Crystal  Space group  Method  Result
LaBi2Te4I  P3m1  optB86b-vdW  density 6.61 g/cm³; E_compound − E_competing phases 101 meV atom⁻¹
monoclinic CsRb2Ag2GaS4  P2_1/c, monoclinic  r2SCAN+rVV10  density 3.89 g/cm³; E_compound − E_competing phases 30 meV atom⁻¹; atomization energy per atom 3.38 eV per atom